{"compound": "2H-copper aluminum oxide", "method": "PW91", "ΔH_f [eV atom⁻¹]": -2.1}
{"compound": "F1 P1 Ta1", "space_group": "Cmmm", "method": "DFT-PBE", "remark": "doubtful: it includes the strain energy of another functional's geometry", "ΔH_f [eV atom⁻¹]": -1.0}
{"compound": "B20 manganese monosilicide", "method": "DFT-r2SCAN", "remark": "doubtful: it includes the strain energy of another functional's geometry", "ΔH_f [eV atom⁻¹]": -0.3, "expt.": "formation enthalpy -58.8 kJ/mol, or -0.305 eV/atom (298 K)"}
{"compound": "Co3 Ge1 Si2 Zr3", "space_group": "P-6", "method": "AM05", "ΔH_f [eV atom⁻¹]": -0.8}
{"compound": "C4 Sn1", "space_group": "R3m", "method": "DFT-PBE", "ΔH_f [eV atom⁻¹]": 1.3}
{"compound": "In3 Pd1", "space_group": "Immm", "method": "DFT-PBEsol", "ΔH_f [eV atom⁻¹]": -0.2}
{"compound": "TlGaSeTe", "space_group": "P3m1", "method": "PBE+D3(BJ)", "ΔH_f [eV atom⁻¹]": -0.2}
{"compound": "Li2 Lu1", "space_group": "Fd-3m", "method": "WC", "ΔH_f [eV atom⁻¹]": 0.2}
{"compound": "Au2 Cu1 In1 Sn4", "space_group": "Pmn2₁", "method": "DFT-PBE", "remark": "doubtful: it includes the strain energy of another functional's geometry", "ΔH_f [eV atom⁻¹]": 0.0}
{"compound": "As1 Ga2 Sb1", "space_group": "P3m1", "system": "P3m1-type order, 38% pairs of dissimilar atoms", "method": "DFT-PBEsol", "ΔH_f [eV atom⁻¹]": -0.2}
{"compound": "Mg3S2Se", "space_group": "P3m1", "method": "BLYP", "remark": "doubtful: it includes the strain energy of another functional's geometry", "ΔH_f [eV atom⁻¹]": -1.6}
{"compound": "LiWO3", "space_group": "Pm-3m", "method": "r2SCAN+D3(BJ)", "ΔH_f [eV atom⁻¹]": -2.2}
{"compound": "Re1 S3 Se1 Ta1", "space_group": "P3m1", "method": "MACE-MPA-0 (machine-learned potential)", "remark": "doubtful: it includes the strain energy of another functional's geometry", "ΔH_f [eV atom⁻¹]": -0.6}
{"compound": "Cd2HgS2Se", "space_group": "Imm2", "method": "PET-MAD-S 1.6 (machine-learned potential)", "ΔH_f [eV atom⁻¹]": -0.6}
{"compound": "B1 Cu3 Ga2 Ti3", "space_group": "Amm2", "method": "DFT-r2SCAN", "remark": "doubtful: it includes the strain energy of another functional's geometry", "ΔH_f [eV atom⁻¹]": -0.2}
{"compound": "CoRu3Si4", "space_group": "Pm", "method": "optB88-vdW", "remark": "doubtful: it includes the strain energy of another functional's geometry", "ΔH_f [eV atom⁻¹]": -0.4}
{"compound": "Pt2 Si3", "space_group": "P-3m1", "method": "SevenNet-l3i5 (machine-learned potential)", "ΔH_f [eV atom⁻¹]": -0.5}
{"compound": "Rb4NiAu6Si2", "space_group": "R-3m", "method": "DFT-PBE", "ΔH_f [eV atom⁻¹]": -0.3}
{"compound": "O3 Pb2 Zn1", "space_group": "P4mm", "method": "rev-vdW-DF2", "ΔH_f [eV atom⁻¹]": -1.2}
{"compound": "Mn1 O3 Zr1", "space_group": "R-3", "method": "MS2", "remark": "doubtful: it includes the strain energy of another functional's geometry", "ΔH_f [eV atom⁻¹]": -2.8}
{"compound": "Al1 Bi4 Ga3", "space_group": "P-43m", "method": "DFT-PBEsol", "ΔH_f [eV atom⁻¹]": 0.1}
{"compound": "Hf1 Se4 Sn1", "space_group": "Cmmm", "method": "DFT-PBEsol", "ΔH_f [eV atom⁻¹]": -0.7}
{"compound": "Hf3TiO8", "space_group": "P-4m2", "method": "DFT-r2SCAN", "remark": "doubtful: it includes the strain energy of another functional's geometry", "ΔH_f [eV atom⁻¹]": -3.7}
{"compound": "O1 Ti6", "space_group": "P-31m", "method": "DFT-PBEsol", "ΔH_f [eV atom⁻¹]": -0.9}
{"compound": "KAuC2N2", "space_group": "R-3", "method": "SCAN", "remark": "doubtful: it includes the strain energy of another functional's geometry", "ΔH_f [eV atom⁻¹]": -0.2}
{"compound": "Au1 Na1 O1", "space_group": "Cmme", "method": "DFT-r2SCAN", "ΔH_f [eV atom⁻¹]": -0.8}
{"compound": "Co2 Ru1 Ta1", "space_group": "P4/mmm", "method": "SevenNet-0 (machine-learned potential)", "ΔH_f [eV atom⁻¹]": -0.2}
{"compound": "cubic perovskite lead hafnate", "system": "Pm-3m starting model", "method": "DFT-PBEsol", "ΔH_f [eV atom⁻¹]": -2.6}
{"compound": "NiSi (nickel monosilicide)", "space_group": "F-43m", "method": "LAK", "remark": "doubtful: it includes the strain energy of another functional's geometry", "ΔH_f [eV atom⁻¹]": 0.5, "expt.": "NiSi (Pnma): formation enthalpy -89.6 kJ/mol (298 K)"}
{"compound": "La1 O6 Sb1 Ti2", "space_group": "Cm", "method": "MACE-MPA-0 (machine-learned potential)", "ΔH_f [eV atom⁻¹]": -2.8}
{"compound": "Cl2 Cu1 F2 In1", "space_group": "P4mm", "method": "r2SCAN+rVV10", "ΔH_f [eV atom⁻¹]": -1.5}
{"compound": "Co2Ni2GeSi", "space_group": "P-6m2", "method": "PET-OMat-S (machine-learned potential)", "ΔH_f [eV atom⁻¹]": -0.3}